alpha-quartz silica (space group P3221, No. 154), Au_Si center, charge +1, spin 1, about C1 symmetry, nucleus: Si with 4 O at 1.60 to 1.67 Å, 3.2 Å from the atom with the most spin, mean of 2 alike | HSE06 hybrid DFT (remark: the isotropic part lacks core polarization) | smallest-magnitude principal value of the ²⁹Si hyperfine tensor 7.28 MHz | ²⁹Si hyperfine parameter A_2 (principal values ordered by magnitude) 7.83 MHz | ²⁹Si principal hyperfine coupling constant of largest magnitude 8.28 MHz